DFT results

Q: What does DFT (PBEsol) give for the Σ5 (210)[001] symmetric tilt grain boundary in fcc Ir (uniaxial tensile strain along the GB normal, no Poisson contraction, 0 K, 30-site bicrystal, narrowest width 3.9 Å, GB separation 13 Å, cutoff energy 450 eV) (remark: not checked against measurements; a rearranged structure's, as it gave way in part first, so it may depend much on the loading steps; usually a few % past an instability)?
A: The ideal tensile strength (the highest normal stress) is 35.9 GPa.

Q: What does r2SCAN meta-GGA give for NiAl (Pm-3m) (in tension along [211], other stresses relaxed) (remark: this method missed its lab check)?
A: The ideal tensile strength (first peak of the true stress) is 16.8 GPa and the ratio of the ideal strength to the Young's modulus is 0.075.

Q: What does HSE06 on r2SCAN geometries give for an ordered alloy with aluminum at a site fraction x = 1/4 on the gallium sublattice of GaN (gallium(III) nitride) (P6₃mc, no. 186) (wurtzite-type, uncharged Ga₃AlN₄ cell in space group P3m1 with full (0001) monolayers of Al, [0001] tensile loading with all other stresses relaxed to zero) (remark: not checked against measurements; earlier instabilities weren't tested)?
A: The ideal tensile strength (estimated at r2SCAN's peak strain) is 36.7 GPa.

Q: What does RPBE give for AlN (aluminium nitride) (P6₃mc, no. 186) (wurtzite phase, tensile loading in the [0001] direction under 4 GPa constant confining pressure, remaining stresses relaxed, stress and strain measured from the hydrostatically compressed state) (remark: not checked against measurements)?
A: The ideal tensile strength (first peak of the true stress) is 40.5 GPa and the engineering tensile strain at the peak stress is 16.2 %.

Q: What does DFT (PBEsol) give for Ni substituting for W at the Σ7 (321)[-111] symmetric tilt grain boundary in bcc W (one Ni atom per 0.38 nm² of boundary, pulled along its normal at 0 K with the lateral lattice held, 60-site bicrystal 5.5 Å across at its narrowest with boundaries 13 Å apart) (remark: not checked against measurements; usually a few % past an instability)?
A: The ideal tensile strength (the highest normal stress) is 33.0 GPa.

Task: estimate the DFT (PBEsol) result for Si substituting for Mo at the Σ9 (114)[1-10] symmetric tilt grain boundary in bcc Mo (coverage of 1 Si per 0.21 nm² of grain boundary, strained in tension perpendicular to the boundary at 0 K without Poisson contraction, 36-site bicrystal supercell with a smallest lateral dimension of 4.5 Å and boundaries separated by 14 Å) (remark: not checked against measurements; usually a few % past an instability).
Answer: ideal tensile strength (the highest normal stress) 27.4 GPa

Q: What does RPBE give for C (Fd-3m) (under a constant hydrostatic pressure of 8 GPa, in tension along [100], other stresses relaxed, stress and strain counted from the hydrostatic state) (remark: not checked against measurements)?
A: The ideal tensile strength (first peak of the true stress) is 213.0 GPa and the engineering tensile strain at the peak stress is 37.5 %.

Task: estimate the r2SCAN meta-GGA result for Cu (copper) (Fm3̄m, no. 225) ([210] tensile deformation with full transverse and shear relaxation) (remark: this method missed its lab check).
Answer: ideal tensile strength (first peak of the true stress) 6.04 GPa and ratio of the ideal strength to the Young's modulus 0.051

Q: What does rev-vdW-DF2 give for BN (boron nitride) (P6₃/mmc, no. 194) (layered hexagonal structure, in tension along [0001], other stresses relaxed) (remark: the same calculation in r2SCAN+rVV10 missed its lab check)?
A: The ideal tensile strength (first peak of the true stress) is 2.07 GPa.

Q: What does r2SCAN meta-GGA give for GaAs (F-43m) (under a constant hydrostatic pressure of 8 GPa, in tension along [111], other stresses relaxed, stress and strain counted from the hydrostatic state) (remark: not checked against measurements)?
A: The ideal tensile strength (first peak of the true stress) is 22.6 GPa and the engineering tensile strain at the peak stress is 21.4 %.

Q: What does RPBE give for Rh (metallic rhodium) (Fm3̄m, no. 225) ([110] tensile deformation with full transverse and shear relaxation) (remark: the same calculation in r2SCAN missed its lab check)?
A: The ideal tensile strength (first peak of the true stress) is 17.9 GPa.

Task: estimate the r2SCAN meta-GGA result for SiO₂ (silicon dioxide) (P3₁21, no. 152) (low-quartz structure, tension ∥ [21̄1̄0], all other σij = 0) (remark: this method missed its lab check; in r2SCAN an instability sets in before the peak; the crystal gives way abruptly).
Answer: ideal tensile strength (first peak of the true stress) 48.8 GPa

Q: What does RPBE give for Ru (P63/mmc) (in tension along [0001], other stresses relaxed) (remark: the same calculation in r2SCAN missed its lab check; in r2SCAN an instability sets in before the peak)?
A: The ideal tensile strength (first peak of the true stress) is 46.8 GPa.

Task: estimate the r2SCAN meta-GGA result for MoSi₂ (moly disilicide) (I4/mmm, no. 139) (C11b-type structure, tensile axis [100], uniaxial stress state) (remark: this method missed its lab check; in r2SCAN an instability sets in before the peak).
Answer: ideal tensile strength (first peak of the true stress) 40.5 GPa and ratio of the ideal strength to the Young's modulus 0.105

Task: estimate the r2SCAN meta-GGA result for TaN (tantalum mononitride) (Fm3̄m, no. 225) ([100] tensile deformation with full transverse and shear relaxation) (remark: this method missed its lab check; in r2SCAN the structure is unstable, or nearly so, even before it's strained; earlier instabilities weren't tested).
Answer: ideal tensile strength (first peak of the true stress) 28.1 GPa and ratio of the ideal strength to the Young's modulus 0.039

Q: What does DFT (PBEsol) give for IrO2 (P42/mnm) (rutile-type structure, in tension along [100], other stresses relaxed) (remark: the same calculation in r2SCAN missed its lab check)?
A: The ideal tensile strength (first peak of the true stress) is 51.2 GPa.

Q: What does DFT (PBEsol) give for CdTe (F-43m) (in tension along [110], other stresses relaxed) (remark: the same calculation in r2SCAN missed its lab check)?
A: The ideal tensile strength (first peak of the true stress) is 4.93 GPa.

Q: What does DFT (PBEsol) give for TiAl (titanium monoaluminide) (P4/mmm, no. 123) (L10 structure, in tension along [001], other stresses relaxed) (remark: the same calculation in r2SCAN missed its lab check; in r2SCAN an instability sets in before the peak)?
A: The ideal tensile strength (first peak of the true stress) is 29.8 GPa.

Task: estimate the r2SCAN meta-GGA result for HfO₂ (hafnium dioxide) (P2₁/c, no. 14) (baddeleyite cell with a < b < c and β = 100°, tensile strain along [100] under uniaxial-stress conditions) (remark: this method missed its lab check).
Answer: ideal tensile strength (first peak of the true stress) 27.7 GPa and ratio of the ideal strength to the Young's modulus 0.114

Q: What does RPBE give for an ordered alloy with tin at a site fraction x = 1/2 on the germanium sublattice of Ge (germanium) (Fd3̄m, no. 227) (F4̄3m GeSn cell, zero net charge, [111] tensile loading, transverse and shear stresses relaxed) (remark: not checked against measurements; earlier instabilities weren't tested)?
A: The ideal tensile strength (first peak of the true stress) is 8.15 GPa, the engineering tensile strain at the peak stress is 17.5 % and the change in the ideal tensile strength from the pure host's is -25.3 %.

Task: estimate the r2SCAN meta-GGA result for CaF₂ (calcium difluoride) (Fm3̄m, no. 225) (fluorite structure, uniaxial tension along [110], all other stress components relaxed) (remark: this method missed its lab check; in r2SCAN an instability sets in before the peak).
Answer: ideal tensile strength (first peak of the true stress) 12.8 GPa and ratio of the ideal strength to the Young's modulus 0.124

Task: estimate the RPBE result for an ordered alloy with carbon at a site fraction x = 1/8 on the silicon sublattice of Si (elemental silicon) (Fd3̄m, no. 227) (P4̄3m Si₇C cell, zero net charge, [111] tensile loading, transverse and shear stresses relaxed) (remark: not checked against measurements; earlier instabilities weren't tested).
Answer: ideal tensile strength (first peak of the true stress) 16.2 GPa, engineering tensile strain at the peak stress 11.9 % and change in the ideal tensile strength from the pure host's -11.6 %

Q: What does DFT (PBEsol) give for CoSi₂ (cobalt disilicide) (Fm3̄m, no. 225) (fluorite structure, uniaxial tension along [210], all other stress components relaxed) (remark: the same calculation in r2SCAN missed its lab check; in r2SCAN an instability sets in before the peak)?
A: The ideal tensile strength (first peak of the true stress) is 32.6 GPa.

Task: estimate the DFT (PBEsol) result for ZnO (zinc(II) oxide) (P6₃mc, no. 186) (B4 structure, tensile axis ∥ [0001], uniaxial stress state) (remark: the same calculation in r2SCAN missed its lab check).
Answer: ideal tensile strength (first peak of the true stress) 27.2 GPa